First-principles data

When monoclinic I$_2$Br in #5 (+2% uniaxial strain parallel to [010]) is calculated with HSE06+D3 (remark: doubtful: it relaxed to a cell whose proportions differ from the given one's by over 8%), the cell volume per atom is 45.8 A^3/atom.